Task: estimate the rev-vdW-DF2 result for F-substituted NiAl(100) (Al-terminated, one Al → F, site depth 2.9 Å) (F relaxes off the site) (remark: this method missed its lab check on pure metals).
Answer: segregation energy relative to the equivalent site 5.7 Å below the surface (negative if this site is favored) -1.11 eV

Q: What does BEEF-vdW on rescaled rev-vdW-DF2 geometries give for substitutional Rh at the Si site 3.0 Å below the Co/Si-terminated CoSi(100) surface (remark: the same calculation in rev-vdW-DF2 missed its lab check on pure metals)?
A: The segregation energy relative to the equivalent site 4.4 Å below the surface (negative if this site is favored) is -0.08 eV.